Simulation summary

| crystal | space group | case | theory | E_vac − E_CBM [eV] |
|---|---|---|---|---|
| CaCd2As2 | P-3m1 | (11-20) surface, 4.5 Å film | HSE06@PBE | 3.48 |
| (112̄0) Al₂InNP₂ surface | #156 | 3.7 Å thick layer | HSEsol | 3.47 |
| (100) tetragonal HfSrO₃ surface | - | 8.6 Å thick layer | PBEsol | 2.32 |
| GaAlTe₂ | - | 2D form | r2SCAN+rVV10 | 3.56 |